First-principles data

crystal & symmetry & case & theory & remark & result \\
\hline
ZnTe & #216 & Zn-site Co, total spin moment of 3 μB in the 0 charge state and 2 μB in the -1 charge state & r2SCAN & such values missed their lab check & structural relaxation energy of the q = 0 state from the atomic positions of the q = -1 state 0.16 eV; S_HR in charge state 0, from the geometry of charge state -1 12; effective phonon energy at charge 0, 0/-1 configuration coordinate 11 meV; structural relaxation energy of the q = -1 state from the atomic positions of the q = 0 state 0.15 eV; S_HR in charge state -1, from the geometry of charge state 0 11; effective phonon energy at charge -1, 0/-1 configuration coordinate 11 meV \\
hexagonal BN & - & O-H pair (O_N–Hᵢ), at the measured lattice, charge +1, spin 1/2, about Cs symmetry, nucleus: B with 3 N at 1.43 to 1.45 Å, 2.97 Å from the atom with the most spin, mean of 2 alike & HSE06 & - & ¹¹B quadrupolar coupling constant C_Q 3.67 MHz; quadrupolar asymmetry parameter η_Q 0.13; N↑ − N↓ in the atom's Voronoi cell 0.008 electrons; s-orbital spin population in the atom's PAW sphere -0.001 electrons; site-projected net spin of p character (PAW sphere) 0.002 electrons \\
intermediate (INT) along the aqueous-phase pathway for In–N bond breaking by F⁻ in the InCl₂(H₂O)-NHIn(OH)₂(H₂O) cluster model of InN & - & 3 further explicit waters, etchant at 1 mol/L, a path on which the metal first binds the new group; at this point: with the bond whole and a new group other than water on the metal & ωB97M-V/SMD//B3LYP-D4 & - & Wiberg bond index of the In–N bond to the leaving group 0.42; net atomic charge of the indium centre from intrinsic atomic orbitals 1.32 e; IAO partial charge of the leaving nitrogen atom -1.01 e; new-bond In–F Wiberg index 0.34 \\
β-Si₃N₄ & - & B-C pair (B_Si–C_Si), N↑ − N↓ equivalent to 2 μB at q = +1 and 1 μB at q = 0, higher-lying local minimum at q = +1 & HISS + one-dimensional multiphonon theory with HSE06 coupling & such values missed their lab check badly, and real capture can be far faster & direct multiphonon hole capture cross-section at 300 K, charge state 0 1.2e-14 cm² \\
(100) germanium substrate, originally bare with buckled dimers in a p(2×2) pattern, that has taken up 0.8 × 10¹⁴ HCl/cm² & - & recoil ejection of GeCl from the surface, individual trajectory after a 6.716 eV surface-normal kick toward the vacuum on GeCl as a whole, linked to the slab by 3 Ge–Ge bonds, its Ge located 2.04 Å below the uppermost atom, 1.28 nm² cell at 0 K & r2SCAN molecular dynamics & - & normal component of the GeCl kinetic energy after 16.19 fs 5.89 eV; normal component of the GeCl kinetic energy after 31.59 fs 4.47 eV; normal component of the GeCl kinetic energy after 51.39 fs 3.24 eV; normal component of the GeCl kinetic energy after 73.39 fs 2.46 eV; normal component of the GeCl kinetic energy after 99.79 fs 1.81 eV; normal component of the GeCl kinetic energy after 128.39 fs 1.31 eV \\
first transition state in the aqueous cleavage of the Hf-N bond of Hf(NH2)3-NHHf(NH2)3 (a cluster model of a nitrogen-rich nitride of Hf) by F⁻ & - & 3 further explicit waters, etchant at 1 mol/L, a path on which the metal first binds the new group; at this point: Hf-F forms & ωB97M-V/SMD//B3LYP-D4 & - & Wiberg bond index of the Hf–N bond to the leaving group 0.53; Wiberg index for the partially formed Hf-F bond 0.04 \\
Ni₃Si & #221 & additional atom of sodium, in a Ni site, the original Ni pushed off it & r2SCAN & - & partial charge on sodium from Bader analysis 0.74 e; magnetic moment on the Na atom 0 Bohr magnetons; relaxation volume 25.8 Å3; shortest sodium-nickel distance 2.54 Å; shortest sodium-silicon distance 2.65 Å \\
free-standing θ-Al₂O₃(001) slab (C2/m) with 6 cation layers & - & clean slab, indexed to a 11.8 × 2.9 × 5.6 Å bulk cell & HSE06 on r2SCAN+rVV10 geometries & not checked against measurements; the k-mesh can miss a band edge & two-surface average ionization energy (IE) 9.49 eV; E_vac − E_CBM averaged over both faces 4.48 eV; theoretical band gap E_g (counting any surface states) 5.01 eV \\
Si₃H₈ adsorbed on the Si-terminated NbSi₂(101̄2) surface precovered with 13.7 Si atoms/nm² & - & A = 1.53 nm² & r2SCAN+rVV10//rev-vdW-DF2 & the same calculation in rev-vdW-DF2 missed its lab check on clean surfaces; the layer has a lower arrangement that the search missed & chemisorption or physisorption energy (negative if bound) -0.55 eV \\
w-AlN & - & Mg-vacancy pair (Mg_Al–V_Al), N↑ − N↓ equivalent to 2 μB at q = +2 and 1 μB at q = +1, higher-lying local minimum at q = +1 & HSE06 & the same atoms are lower as another defect; one charge is never the lowest (negative U); such values missed their lab check & effective phonon energy at charge +2, +2/+1 configuration coordinate 60 meV; structural relaxation energy of the q = +1 state from the atomic positions of the q = +2 state 0.76 eV; S_HR in charge state +1, from the geometry of charge state +2 11; effective phonon energy at charge +1, +2/+1 configuration coordinate 62 meV; photoluminescence linewidth at 0 K for recombination of a conduction-band electron with the defect in charge state +2 0.54 eV \\
aqueous reaction between the OH⁻ anion and SiH(OH)₂-H that breaks the Si–H bond & - & plus 3 explicit H2O, etchant conc. 1 M, proceeding associatively & r2SCAN-D4/SMD//B3LYP-D4 & this method missed its lab check; the change with temperature is unreliable & log10 of the Eyring rate constant per bond (s⁻¹) at 80 °C and 1 M etchant 5.8 \\
interstitially incorporated La in amorphous W₃₉Si₂₃N₃₈ & - & inserted into the largest voids, then relaxed, average over sites & RPBE on r2SCAN geometries & the same calculation in r2SCAN missed its lab check; a learned potential made the glass; the glass settled further at some sites; some hops end in hardly any well; single hops understate the barrier to diffusion & smallest single-jump activation barrier 3.37 eV \\
a single N adatom on bare α-quartz SiO2(0001), closed by siloxane bridges & - & - & r2SCAN+rVV10 & the adatom is metastable, as it's lower once it enters or rearranges the surface & distance to the closest O atom at the energetically most favorable site 3.14 Å; elevation above the unadsorbed surface's outermost atom at the energetically lowest site 2.46 Å; Bader charge q in the most favorable site 0.00 e; abs(μ_spin) on the adatom (Hirshfeld, lowest site) 2.95 Bohr magnetons \\
surface step HCl_ads → Cl_ads + H_ads on CoSi₂(111) (Si-terminated) with 5.4 N per nm² preadsorbed & - & A = 1.12 nm² & RPBE//rev-vdW-DF2 & the surface itself rearranges; the layer rearranges into a lower form than its reference; counts from the reactant's rearranged layer; may include a further rebuilding of the surface; the layer is metastable & E_a of the reverse step, with the products adsorbed apart as the reference 1.16 eV \\
zinc-blende GaP & F-43m & Si on Ga's site, charge +1, Td symmetry, local vibrational mode: the only one, 3-fold degenerate & RPBE at r2SCAN's lattice & - & harmonic wavenumber for a supercell of 64 lattice sites with single-k-point sampling 462 cm-1 \\
chlorinated monoclinic HfO₂(1̄11) bearing 2.3 terminal Cl/nm² and 6.9 μ-Cl/nm² & - & one impact of a neutral 15 eV Ar atom, incident along the normal, aimed at a point 0.1 Å from the highest Hf atom, on a line that passes 0.10 Å from Hf at the top and 1.27 Å from O 1.5 Å below the top, slab at 0 K & PBEsol molecular dynamics & not checked against measurements; one trajectory, not a mean & kinetic energy of the reflected argon atom 5.39 eV; E_f/E_i of the scattered Ar 36.0 % \\